DFT results

Crystal	Space group	System	Functional	Lattice constant a [Å]	Lattice constant c [Å]	Mean distance from the doped site to its 10 nearest neighbours [Å]	Change in volume per atom [%]
iron germanide (FeGe2)	I4/mcm	Fe-site Co, 1/8 substitution	r2SCAN	5.919	4.907	2.538	-0.192